Simulation summary

Q: What does optB88-vdW give for Fr2ZnF5 in P4/mmm (+2% uniaxial strain along [110], other dimensions held) (remark: doubtful: the average over energy may be far from the value at the Fermi level itself, and can even change the other way)?
A: The mean density of states in a window of roughly ±0.2 eV centred on EF is 0.900 states/eV per atom.